DFT results

| formula | symmetry | system | method | atomic volume [Å3/atom] |
|---|---|---|---|---|
| Al1 P1 Rb1 | C2/m, #12 | +0.8% uniaxial deformation along [010] | DFT-HSE06 | 26.1 |